Simulation summary

tetragonal AgGa3As2Se2 (space group P-4m2) / r²SCAN / shortest Ga–As distance 2.44 Å / shortest Ga–Se distance 2.45 Å / shortest Ag–Se distance 2.65 Å
rhombohedral CdGaPS (space group R3m), Ga vacancy, under the most favorable growth conditions for the defect / r2SCAN with HSE06 band edges / formation energy (charge +3, Fermi level at VBM) 1.00 eV / formation energy (charge +2, Fermi level at VBM) 1.88 eV / formation energy (charge +1, Fermi level at VBM) 2.06 eV / formation energy (charge 0, Fermi level at VBM) 3.48 eV / formation energy (charge -1, Fermi level at VBM) 4.74 eV / formation energy (charge -2, Fermi level at VBM) 5.81 eV